First-principles data

Formula  Space group  System  Method  Result
SnSi11  C222, No. 21  under biaxial strain of +1.6% in the (001) plane, other dimensions fixed  DFT (r2SCAN)  DOS within ~0.4 eV of EF 0.346 states/eV per atom; average in-plane stress (σxx + σyy)/2 (tensile > 0) 3.614 GPa
Hf2TiTaO8  P2/m, No. 10  -  LAK  DOS within ~0.4 eV of EF 0.257 states/eV per atom; DOS spin polarization near EF 65.76 %; maximum local spin moment 0.522 Bohr magnetons
NbWS4  P-3m1, No. 164  -1.5% (0001) biaxial strain  PBE+D3(BJ)  DOS within ~0.4 eV of EF 0.349 states/eV per atom; total energy per atom referenced to zero strain 7.364 meV per atom; average in-plane stress (σxx + σyy)/2 (tensile > 0) -4.255 GPa
TiWCN  P3, No. 143  at a pressure of 2.5 GPa  WC  DOS within ~0.4 eV of EF 0.352 states/eV per atom